DFT results

Task: estimate the GGA-PBEsol result for MgMnF$_6$ (space group R$\bar{3}$) (at 10 GPa).
Answer: magnetic moment 0.38 μB/atom